First-principles data

Calculations on TlP5 (Pmc21) with DFT (r2SCAN) yield a rms displacement along one axis at 0 K (Tl) of 0.053 Å and a rms displacement along one axis at 0 K (P) of 0.054 Å.
Calculations on indium monoselenide (InSe) (Pnnm) (T = 300 K) with r2SCAN+rVV10 yield a frequency below which heat is carried (50%) of 32 cm-1 and a frequency below which heat is carried (90%) of 77 cm-1.
With r2SCAN and r2SCAN+rVV10, we obtain for Na(CH4ON2)Cl·H2O (C2) a static dielectric constant of 4.3.
Calculations on EuMgH₄ (Cmc2₁) with DFT (r2SCAN) yield a highest phonon frequency of 1463 cm-1, a highest longitudinal phonon frequency at gamma of 1430 cm-1, a mean phonon frequency of 670 cm-1, a Debye temperature of the mean phonon frequency of 1285 K, a widest phonon gap of 82 cm-1 and a zero point energy of 124.6 meV/atom.
Calculations on Cu₃VTe₃Se (R3m) with DFT (r2SCAN) yield an electronic permittivity of 9.57, an ionic permittivity of 0.64, a refractive index of 3.09, a birefringence of 0.092, a reflectance below the gap of 0.262 and an electronic polarisability of 35.0 Å³ per formula unit.
Calculations on Ba2ZnAs2 (Ibam) with r2SCAN with spin–orbit coupling (remark: The undoped crystal's own electrons and holes change the coefficient by 10 μV/K or more up to 10¹⁹ per cm³ at 900 K, and the second set's often at heavier doping and lower temperature too. Those values hang on the gap, and on giving electrons and holes the same relaxation time. r2SCAN usually makes a gap too narrow. HSE06 gives these bands a gap of 1.11 eV) yield a undoped Seebeck coefficient (a, 600 K) of 20 μV/K, a undoped Seebeck coefficient (a, 900 K) of -22 μV/K, a undoped Seebeck coefficient (b, 600 K) of -515 μV/K, a undoped Seebeck coefficient (b, 900 K) of -435 μV/K, a undoped Seebeck coefficient (c, 600 K) of 201 μV/K and a undoped Seebeck coefficient (c, 900 K) of 222 μV/K.
With DFT (r2SCAN), we obtain for La2Ag2O2TeSe (P4mm) a vibrational free energy (50 K) of 30 meV/atom, a vibrational free energy (100 K) of 24 meV/atom, a vibrational free energy (200 K) of 1 meV/atom, a vibrational free energy (298 K) of -33 meV/atom, a vibrational free energy (600 K) of -180 meV/atom and a vibrational free energy (1000 K) of -434 meV/atom.
With r2SCAN+rVV10, we obtain for La₃BiS₆ (R-3) an isochoric specific heat at 298 K of 0.287 J/(g K).
With DFT (r2SCAN), we obtain for Cr₂VS₄ (Cm) (T = 600 K) a frequency below which heat is carried (50%) of 78 cm-1 and a frequency below which heat is carried (90%) of 158 cm-1.
With DFT (r2SCAN), we obtain for titanium trialuminide (TiAl₃) (I4/mmm) a mean on site force constant (Ti) of 187 N/m and a mean on site force constant (Al) of 126 N/m.
Calculations on HoSI (Pmmn) (T = 600 K) with r2SCAN+rVV10 yield a frequency below which heat is carried (50%) of 56 cm-1 and a frequency below which heat is carried (90%) of 236 cm-1.
With DFT (r2SCAN), we obtain for Dy3CuGeS7 (P63) (at 600 K) a lattice thermal conductivity within one 100 nm grain (a) of 0.84 W/(m K), a lattice thermal conductivity within one 100 nm grain (b) of 0.84 W/(m K) and a lattice thermal conductivity within one 100 nm grain (c) of 0.93 W/(m K).